DFT results

Task: estimate the GGA-PBEsol result for SnCu$_{5}$Ge (space group P4/mmm, #123).
Answer: N(E) within ~0.2 eV of E$_{F}$ 0.297 states/eV per atom